Simulation summary

## AlSb (F-43m) with 6.25% of the Al atoms replaced by Ge (1.1×10²¹ cm⁻³), ordered neutral dopants, r2SCAN+rVV10 lattice parameters of the pristine host, spin-orbit coupling neglected
r²SCAN results
remark: not checked against measurements
theoretical mean energy of the minority-spin impurity band in the gap (above the valence band edge): 1.23 eV
theoretical bottom of the minority-spin impurity band in the gap (above the valence band edge): 0.78 eV
theoretical top of the minority-spin impurity band in the gap (above the valence band edge): 1.37 eV
filling of the minority-spin impurity band in the gap: 25 %
share on Ge of the minority-spin impurity band in the gap: 20 %
share on Ge's neighbors of the minority-spin impurity band in the gap: 48 %

## the reaction WO2Cl2* → WOCl2* + O* on Si-terminated tetragonal WSi2(112) precovered with 8.0 Cl per nm², 1.24 nm² cell
harmonic transition-state theory on rev-vdW-DF2 results
remark: this method missed its lab check on clean surfaces' barriers; the layer has a lower arrangement that the search missed; the surface itself rearranges; the layer rearranges into a higher form than its reference, and a lower one may exist; may include a further rebuilding of the surface; may be too fast, as any rise to the separated fragments isn't counted
log10 of the reaction probability per collision from the gas (300 °C, if the layer doesn't block it): -8.2

## 4H-carborundum, Ru at an interstitial site (Ruᵢ), spin-polarized, total moment 1 μB at charge state +1 and 0 μB at charge state 0, not the lowest-energy structure but a metastable one at charge state +1
DD-r2SCAN results
remark: one charge is never the lowest (negative U); from an extrapolated curve; such barriers missed their lab check, and real ones can be far lower
classical capture barrier from the configuration-coordinate curves (hole capture at charge 0): 1.62 eV

## the aqueous cleavage of the Si-Ge bond of Si(SiH3)2(OH)-GeH3 (a cluster model of SiGe) by OH⁻, 3 further explicit waters, etchant at 1 mol/L, associative path
LC-ωPBE-D3(BJ)/SMD//B3LYP-D4 results
remark: this method missed its lab check; no saddle was found, so a constrained structure stands in for it
Gibbs energy of the second transition state relative to the separated reactants (Si-Ge breaks, 25 °C): 20.7 kJ/mol

## cubic yttrium(III) oxide, defect pair of a Ge substitutional on Y and the O vacancy (Ge_Y–V_O), charge 0, spin 1/2, on the Y site with 6 O at a mean 2.28 Å, about C1 symmetry, nucleus: Y with 5 O at 2.21 to 2.30 Å, 3.79 Å from the atom with the most spin
r2SCAN on HSE06 geometries results
remark: this charge is never the stable one; the isotropic part lacks core polarization
isotropic ⁸⁹Y hyperfine coupling a: -57.0 MHz
axial ⁸⁹Y hyperfine coupling b (A∥ = a + 2b): -5.59 MHz

## wurtzite Al0.75Sc0.25N with Si on 6.25% of the cation sites and compensating vacancies on 2.08% of the cation sites, (0001) film at -3% biaxial strain, one quasi-random Al32Sc12Si3N48 cell, lowest unconstrained path found for polarization reversal in 48 formula units
r²SCAN results
remark: not checked against measurements
switching barrier: 60.9 meV per formula unit

## titanium disilicide [Cmcm], Ru diffusing interstitially, b > c > a
r²SCAN results
magnetic moment of Ru (at the transition state): 0 μB
relaxation volume (at the transition state): 25.5 Å³
shortest Ru-Si distance (at the transition state): 2.24 Å
shortest Ru-Ti distance (at the transition state): 2.68 Å

## amorphous oxide with a metal composition of In:Ga:Zn = 3:2:1, Ga atom (bonded to 4 O; to 5 O without the defect; 2.90 Å from the defect) at interstitial H (charge +1; as a hydroxyl; nearest metals Ga at 2.5 Å, In at 2.6 Å, In at 2.7 Å, In at 2.8 Å and In at 2.8 Å)
r²SCAN results
remark: not checked against measurements; a learned potential made the glass; without the cell's charged background, about 0.2 eV higher per unit of positive charge; with the core hole its sign may differ
initial-state Ga 1s binding-energy shift (relative to its element's mean in the defect-free film): 0.23 eV
initial-state Ga 1s binding-energy shift (relative to the same atom without the defect): 0.12 eV

## Ta₅N₆ [P6₃/mcm], Ir diffusing interstitially
r²SCAN results
Bader charge of Ir (at the transition state): -0.08 e
magnetic moment of Ir (at the transition state): 0 μB
relaxation volume (at the transition state): 24.2 Å³
shortest Ir-N distance (at the transition state): 1.92 Å
shortest Ir-Ta distance (at the transition state): 2.44 Å

## Co substituting for Al at the coincidence interface of RuAl(110) with Si-terminated 3C-SiC(111), one solute atom per 1.64 nm², matched at 13:20 surface cells, rotated by 16.1°, SiC strained by 0.8% and -1.3%
r²SCAN results
remark: not checked against measurements; an idealized interface, with no sites tried inside the SiC
free-surface segregation energy from a substitutional site in bulk RuAl (negative if bound) (solute on the RuAl fracture surface): -0.02 eV

## HfZrO4 [Pc], Ga on Hf's site next to N on O's site, polar orthorhombic phase, Hf and Zr in alternate (001) planes, charge +1, spin 1/2, on the O site with 2 Hf and 1 Zr at a mean 2.11 Å, about C1 symmetry, nucleus: O with 2 Zr at 2.03 to 2.16 Å and 1 Hf at 2.10 Å, 2.61 Å from the atom with the most spin
HSE06 results
principal ¹⁷O hyperfine value (smallest in size): -3.83 MHz
principal ¹⁷O hyperfine value (middle in size): -4.13 MHz
principal ¹⁷O hyperfine value (largest in size): -19.5 MHz
core-polarization part of the isotropic ¹⁷O hyperfine coupling: 4.10 MHz

## In segregated to the coincidence interface between Cu(111) and N-terminated wurtzite AlN(000-1), solute on the most open Cu site, one per 0.72 nm², 13:9 cell match, 13.9° rotation, AlN strain -2.2% and -2.2%
r²SCAN results
remark: not checked against measurements; an idealized interface, with no sites tried inside the AlN; the cell's two interfaces act on each other across the thin layer
segregation energy from a substitutional site in bulk Cu (negative if bound): -1.00 eV